## CsGe2Pt2 in Imma
r2SCAN results
heat of formation: -0.52 eV atom⁻¹

## Cs2O10Ti3Y2 in P-1
r²SCAN+U+rVV10 results
heat of formation: -3.31 eV atom⁻¹

## Mo2NaNbS6 in P-3
r²SCAN+rVV10 results
heat of formation: -1.17 eV atom⁻¹

## Ge4Hg10Te20Ti in I-4
r²SCAN+rVV10 results
heat of formation: -0.17 eV atom⁻¹